Calculated properties

TaMo in Pm-3m by r2SCAN (remark: doubtful) → ⟨v_F⟩ 7.630 10⁵ m/s
ordered Ga0.75Al0.25P in R3m by PET-OMAD-S (machine-learned potential) → elastic stiffness coefficient c44 38.66 GPa, polycrystalline Poisson's ratio ν (Hill average) 0.265, empirical Vickers hardness estimate 6.683 GPa, isotropic aggregate V_P 6.118 km/s, v_t (polycrystal) 3.458 km/s, Debye temperature (elastic) 420.5 K
B3 zinc oxide by LDA → ΔE_f -1.70 eV atom⁻¹; vs lab value: ZnO (hexagonal, P63mc): formation enthalpy = -350.5 kJ/mol (298 K)
Rh2SrP2 in I4/mmm by PBEsol (remark: without LO-TO splitting) → highest Γ-point phonon frequency 380 cm^-1
MgSe in Cmc21 by PET-OMAD-S (machine-learned potential) → Voigt–Reuss–Hill shear modulus 11.29 GPa, Hill Young's modulus E_H 31.43 GPa, Γ-point frequency of the computational cell's topmost phonon branch 301.9 cm^-1, polycrystalline Poisson's ratio ν (Hill average) 0.393, isotropic aggregate V_P 4.411 km/s, v_t (polycrystal) 1.855 km/s
fluorite cadmium fluoride, using the CaF2 cell parameters by WC → calculated band-gap energy 2.90 eV; vs lab value: unstrained CdF2 (cubic fluorite, Fm-3m): band gap = 8.0 eV
TaSiC2 in P3m1 by PBEsol → volumetric mass density 7.952 g cm⁻³, average distance from each atom to its closest neighbor 1.954 Å, a-axis length 3.194 Å, lattice parameter c 5.509 Å, average distance from the Ta site to its 4 nearest neighbors 2.073 Å
Co6WTa in P-6m2 by PBE → DOS within ~0.2 eV of E_F 1.012 states/eV per atom